With SevenNet-l3i5 (machine-learned potential), we obtain for Ir2Pd3 [R-3m, rhombohedral] a ΔEf of 0.01 eV per atom.
Calculations on a freestanding sheet of Mg2Al2Se5 [P-3m1, trigonal] (1L) with HSE06+D3 yield a mean nearest-neighbor separation of 2.452 Å, a thickness between the outermost atoms of 12.66 Å and a unit cell dimension a of 3.859 Å.
Calculations on CaLaPd4Ge2 [P-6m2, hexagonal] with PET-OMat-S (machine-learned potential) yield a polycrystalline shear modulus in the Voigt-Reuss-Hill approximation of 26.71 GPa, an aggregate Young's modulus Y (VRH) of 71.19 GPa, an elastic stiffness constant C11 of 131.5 GPa, an elastic stiffness constant C12 of 73.45 GPa, an elastic stiffness constant C13 of 44.62 GPa and an elastic stiffness constant C33 of 81.83 GPa.
Calculations on a (110)-oriented surface of WCo2Al [P4/mmm, tetragonal] (5.7 Å slab) with PBEsol yield a N(E) within ~0.2 eV of EF of 0.905 states/eV per atom.
With r²SCAN+D3(BJ), we obtain for a freestanding sheet of HfSSe [P21/m, monoclinic] (1L) a freestanding-film absorptance A(589 nm) of 4.880 % and a freestanding-film absorptance A(193 nm) of 15.04 %.
Calculations on a (100) film of Ir4Al (about 9 Å thick ({310} on the underlying cubic axes), with Cu for the outermost Ir) with BEEF-vdW yield a N(E) within ~0.2 eV of EF of 0.897 states/eV per atom.
With rev-vdW-DF2, we obtain for CaPtGe [P213, cubic] a N(E) within ~0.4 eV of EF of 0.320 states/eV per atom.
With r²SCAN+SOC, we obtain for a (110)-oriented surface of Ti3Ir [Fm-3m, cubic] (8.8 Å slab) a N(E) within ~0.2 eV of EF of 1.477 states/eV per atom.
Calculations on the (110) surface of RhNiCuGa [F-43m] (10.2 Å film) with r2SCAN yield a surface energy of 1.89 J/m2.
Calculations on a freestanding sheet of Sc2O2ClBr [Pmm2, orthorhombic] (2 layers thick) with HSE06+D3 yield a calculated electronic band gap of 4.80 eV.
With PBEsol, we obtain for As substituting for Ge in Sn2GeSi2 [P-1] (1 in 6) a N(E) within ~0.4 eV of EF of 0.168 states/eV per atom.
Calculations on a (110)-oriented surface of Ti3Nb2Ru5 [P4/mmm, tetragonal] (8.7 Å slab) with HSE06 yield a N(E) within ~0.2 eV of EF of 0.428 states/eV per atom.